Simulation summary

crystal  case  method  r_Zn–Cl (bond formed during the reaction) [Å]  Zn–Cl Mayer BO (bond made in the reaction)
product complex of the vapor-phase ligand redistribution Ti(CH₃)Cl₃ + Zn(C₂H₅)₂ → Ti(C₂H₅)(CH₃)Cl₂ + Zn(C₂H₅)Cl  in the singlet electronic state  ωB97X-D3(BJ)  2.31  0.52